Calculated properties

zirconium mononitride (ZrN) (Fm-3m, cubic), Cl bound to the N vacancy, 6 Zr and 12 N around the chlorine atom
functional: r2SCAN meta-GGA
Cl LVM energy (lowest of 3 modes, fixed host): 42 meV
Cl vibrational energy ħω (middle of three modes, frozen host lattice): 42 meV
vibrational quantum hν of Cl in a rigid host (stiffest of three modes): 42 meV